{"compound": "Ag2HgSnTeS3", "space_group": "Cm, No. 8", "method": "r2SCAN with spin–orbit coupling", "remark": "The undoped crystal's own electrons and holes change the coefficient by 10 μV/K or more up to 10¹⁹ per cm³ at 300 K, up to 10²⁰ at 600 K and up to 10²⁰ at 900 K, and the second set's often at heavier doping and lower temperature too. Those values, of which some even have their sign reversed, hang on the gap, and on giving electrons and holes the same relaxation time. r2SCAN usually makes a gap too narrow. HSE06 gives these bands a gap of 0.66 eV", "intrinsic charge-carrier density (n_i, 300 K) [per cm³]": 4.4e+17, "intrinsic charge-carrier density (n_i, 600 K) [per cm³]": 4.5e+18, "intrinsic charge-carrier density (n_i, 900 K) [per cm³]": 1.4e+19}
{"compound": "Bi2CoAlO6", "space_group": "R3, No. 146", "method": "r2SCAN+U", "frequency of the strongest IR mode [cm^-1]": 401, "intensity of the strongest infrared line [km/mol]": 1775, "IR intensity summed over all modes [km/mol]": 10375, "highest polar longitudinal optical phonon frequency [cm^-1]": 719}
{"compound": "Bi3AsSe3", "space_group": "P21/m", "system": "holes", "method": "HSE06 with spin–orbit coupling", "Seebeck coefficient S at T = 900 K and doping concentration 1e+18 cm⁻³ [μV K⁻¹]": -47, "Seebeck coefficient S at T = 900 K and doping concentration 1e+19 cm⁻³ [μV K⁻¹]": -20, "Seebeck coefficient S at T = 900 K and doping concentration 1e+20 cm⁻³ [μV K⁻¹]": 140, "Seebeck coefficient S at T = 900 K and doping concentration 1e+21 cm⁻³ [μV K⁻¹]": 108}
{"compound": "Ho-211 (BaHo2CuO5)", "method": "r2SCAN", "average on-site IFC (Ba) [N/m]": 99, "average on-site IFC (Ho) [N/m]": 249, "average on-site IFC (Cu) [N/m]": 212, "average on-site IFC (O) [N/m]": 153}
{"compound": "Ba2NiO4", "space_group": "I4/mmm, No. 139", "system": "at 300 K", "method": "r2SCAN+U", "median mean free path Λ of thermal energy carriers [nm]": 21, "median speed of heat-carrying phonons [km/s]": 2.4, "median relaxation time of heat-carrying phonons [ps]": 7.3}
{"compound": "La5Ru3Ga2", "space_group": "I2_13, No. 199", "method": "r2SCAN", "plasma energy ħω_p [eV]": 2.1, "root-mean-square Fermi velocity [×10⁶ m/s]": 0.24, "ω_log [meV]": 9.4, "coupling-weighted RMS phonon energy [meV]": 11, "product λ⟨ω²⟩ of electron-phonon coupling strength and mean-square phonon energy [meV²]": 92, "phonon energy at 50% of the integrated e-ph coupling strength λ [meV]": 9.4}
{"compound": "NaYP2S6", "space_group": "P-1, No. 2", "method": "HSE06", "high-frequency relative permittivity": 4.70, "n": 2.17, "double refraction": 0.192, "sub-gap reflectivity R": 0.136, "α_e [Å³ per formula unit]": 29.9}
{"compound": "NaDySe2", "space_group": "R-3m", "system": "holes", "method": "HSE06", "Seebeck coefficient S at room temperature and doping concentration 1e+18 cm⁻³ [μV K⁻¹]": 534, "Seebeck coefficient S at room temperature and doping concentration 1e+19 cm⁻³ [μV K⁻¹]": 338, "Seebeck coefficient S at room temperature and doping concentration 1e+20 cm⁻³ [μV K⁻¹]": 163, "Seebeck coefficient S at room temperature and doping concentration 1e+21 cm⁻³ [μV K⁻¹]": 71}
{"compound": "MnPt3Se8", "space_group": "R-3m", "system": "at 600 K", "method": "r2SCAN+rVV10", "50% quantile of the κ_L-weighted phonon frequency distribution for a 100 nm grain size [cm^-1]": 57, "90% quantile of the κ_L-weighted phonon frequency distribution for a 100 nm grain size [cm^-1]": 101}
{"compound": "Ca3AlSb3", "space_group": "Pnma, No. 62", "method": "r2SCAN+rVV10 and r2SCAN", "dimensionless Fröhlich coupling strength for electrons": 0.604, "stabilisation energy of the electron polaron [meV]": 15, "conduction-band polaron mass [m₀]": 0.36, "dimensionless Fröhlich hole–phonon coupling constant": 0.569, "h⁺ polaron binding energy [meV]": 14, "m* (hole polaron) [m₀]": 0.45}
{"compound": "BiScSe3", "space_group": "P2_1/m, No. 11", "method": "r2SCAN+rVV10", "root-mean-square displacement of bismuth atoms along a at 298 K [Å]": 0.142, "rms displacement of Bi along the b axis at 298 K [Å]": 0.110, "square root of the c-axis mean-square displacement (MSD) of Bi at 298 K [Å]": 0.141, "root-mean-square displacement of scandium atoms along a at 298 K [Å]": 0.100, "rms displacement of Sc along the b axis at 298 K [Å]": 0.098, "square root of the c-axis mean-square displacement (MSD) of Sc at 298 K [Å]": 0.120}
{"compound": "TaW3", "space_group": "Immm, No. 71", "system": "Ta(4f7/2) photoemission peak", "method": "HSE06", "binding energy relative to the Fermi level [eV]": 21.75}
{"compound": "Pb3Ti2O7", "space_group": "I4/mmm, No. 139", "system": "p-type carriers", "method": "HSE06 with spin–orbit coupling", "Seebeck coefficient S at T = 900 K and doping concentration 1e+18 cm⁻³ [μV K⁻¹]": 648, "Seebeck coefficient S at T = 900 K and doping concentration 1e+19 cm⁻³ [μV K⁻¹]": 450, "Seebeck coefficient S at T = 900 K and doping concentration 1e+20 cm⁻³ [μV K⁻¹]": 254, "Seebeck coefficient S at T = 900 K and doping concentration 1e+21 cm⁻³ [μV K⁻¹]": 97}
{"compound": "SrNiTeO6", "space_group": "P312, No. 149", "system": "at 600 K", "method": "r2SCAN+U", "50% quantile of the κ_L-weighted phonon frequency distribution for a 100 nm grain size [cm^-1]": 90, "90% quantile of the κ_L-weighted phonon frequency distribution for a 100 nm grain size [cm^-1]": 268}
{"compound": "Ca5V3O12F", "space_group": "P-1, No. 2", "method": "r2SCAN", "√⟨u²⟩ per Cartesian component for Ca at 0 K [Å]": 0.050, "√⟨u²⟩ per Cartesian component for V at 0 K [Å]": 0.039, "√⟨u²⟩ per Cartesian component for O at 0 K [Å]": 0.064, "√⟨u²⟩ per Cartesian component for F at 0 K [Å]": 0.070}
{"compound": "Co2(SO4)3", "space_group": "R-3c", "method": "r2SCAN+U", "remark": "has imaginary modes", "most imaginary phonon frequency [cm^-1]": -173, "highest phonon frequency ω_max [cm^-1]": 1252, "highest zone-center longitudinal optical phonon frequency [cm^-1]": 1252}
{"compound": "NaSi2O4(OH)·H2O", "space_group": "Fdd2, No. 43", "method": "r2SCAN", "position of the strongest Raman peak [cm^-1]": 2524, "area fraction of the most intense Raman line in per cent": 17, "scattering efficiency of the strongest Raman-active phonon [×10⁻⁹ per cm per sr]": 25, "sum of the scattering efficiencies of all Raman lines [×10⁻⁹ per cm per sr]": 150, "average electronic permittivity ε_el": 2.29}
{"compound": "In3ZrF7", "space_group": "P1", "method": "r2SCAN and r2SCAN+rVV10", "remark": "signs depend on the cell's orientation", "EO coefficient r11 [pm/V]": -14.4, "EO coefficient r53 [pm/V]": -8.19, "EO coefficient r63 [pm/V]": -6.69, "EO coefficient r23 [pm/V]": 5.79, "EO coefficient r52 [pm/V]": -5.77, "EO coefficient r13 [pm/V]": 5.13}
{"compound": "MgAl2Se4", "space_group": "R-3m", "system": "at 600 K", "method": "r2SCAN+rVV10", "single-grain lattice thermal conductivity κ_l (a axis, 100 nm grain) [W m⁻¹ K⁻¹]": 5.4, "single-grain lattice thermal conductivity κ_l (b axis, 100 nm grain) [W m⁻¹ K⁻¹]": 5.4, "lattice thermal conductivity along the c axis within a single 100 nm grain [W m⁻¹ K⁻¹]": 0.56}
{"compound": "Ag2GaBSe4", "space_group": "I-4, No. 82", "method": "r2SCAN", "highest phonon frequency ω_max [cm^-1]": 564, "highest zone-center longitudinal optical phonon frequency [cm^-1]": 550, "DOS-weighted average phonon frequency ω_av [cm^-1]": 185, "Θ_D from the first moment of the phonon DOS [K]": 356, "width of the largest phonon bandgap [cm^-1]": 250, "zero-point energy [meV atom⁻¹]": 34.5}
{"compound": "CsHIF7", "space_group": "P-1, No. 2", "method": "r2SCAN", "high-frequency relative permittivity": 2.22, "ε_0 − ε_∞": 3.97, "n": 1.49, "double refraction": 0.027, "sub-gap reflectivity R": 0.039, "α_e [Å³ per formula unit]": 11.4}
{"compound": "sudovikovite (PtSe2)", "system": "at 300 K", "method": "r2SCAN+rVV10", "size of cubic forces relative to harmonic forces in per cent for classical thermal motion": 14, "four-phonon percentage of the total scattering rate of heat-carrying phonons": 4, "percentage contribution of tunneling to thermal conductivity": 0.00}
{"compound": "In2HfS3", "space_group": "P21/m", "system": "electrons", "method": "HSE06 with spin–orbit coupling", "Seebeck coefficient S at room temperature and doping concentration 1e+18 cm⁻³ [μV K⁻¹]": -78, "Seebeck coefficient S at room temperature and doping concentration 1e+19 cm⁻³ [μV K⁻¹]": -224, "Seebeck coefficient S at room temperature and doping concentration 1e+20 cm⁻³ [μV K⁻¹]": -88, "Seebeck coefficient S at room temperature and doping concentration 1e+21 cm⁻³ [μV K⁻¹]": -24}
{"compound": "Cs(NH3)NH2", "space_group": "Pnma", "system": "electrons", "method": "r2SCAN with spin–orbit coupling", "Seebeck coefficient S at T = 600 K and doping concentration 1e+18 cm⁻³ [μV K⁻¹]": -475, "Seebeck coefficient S at T = 600 K and doping concentration 1e+19 cm⁻³ [μV K⁻¹]": -280, "Seebeck coefficient S at T = 600 K and doping concentration 1e+20 cm⁻³ [μV K⁻¹]": -112}